Ga<sub>5</sub>Al<sub>3</sub>P<sub>8</sub> (space group Pmm2, #25), neutral missing P atom (site 2 of 5), 32 atoms/cell / PBEsol (remark: doubtful: the moment doesn't fit the electron count, so bands are partly filled on this k-mesh) / net magnetic moment of the simulation cell (spin only): 0.888 μB / largest on-site spin moment: 0.089 μB